Calculated properties

At the LAK on r2SCAN geometries level, a Zn atom (bonded to 4 O at 1.93 to 2.11 Å) in a-InGaZnO₄ (cooling rate 3 K/ps) (pristine, quenched model 1) (remark: such values missed their lab check; a learned potential made the glass) shows a quadrupole coupling C_Q of ⁶⁷Zn of 31.6 MHz.